Calculated properties

TiO2:Ga (rutile, 2 Ga_Ti + 1 V_O in 8 f.u.) (most stable configuration found, (110)-oriented film pseudomorphic on SnO2, P1 symmetry) was studied in HSE06 on r²SCAN+rVV10 geometries (remark: not checked against measurements; for one orientation of the dopants), where its computed VBM–CBM gap equals 3.9 eV.
Within DD-PBE0 on r²SCAN+rVV10 geometries, TiO2 (rutile) ((111) film at 25% of the full misfit strain on RuO2, space group C2/m) (remark: not checked against measurements; its symmetry isn't settled) is found to have a computed VBM–CBM gap of 3.0 eV.
tetragonal (P42/nmc) HfO2 with La on 6.25% of the cation sites and compensating vacancies on 1.56% of the O sites (clamped to the polar phase's (111) plane at -1% biaxial strain, in its own lowest orientation, one quasi-random Hf30La2O63 cell) was studied in HSE06 on r²SCAN+rVV10 geometries (remark: not checked against measurements; the tetragonal cell is distorted, and is tetragonal only on average), where its computed VBM–CBM gap (counting any defect levels) equals 5.8 eV.
Within HSE06 on r²SCAN+rVV10 geometries, Si-substituted GaN in the zinc blende structure, 12.5% of cation sites, charge-balanced by empty cation sites (4.17% of cation sites) (stress-free, Ga40Si6N48 SQS supercell, one configuration) (remark: this method missed its lab check) is found to have a computed VBM–CBM gap (counting any defect levels) of 2.5 eV.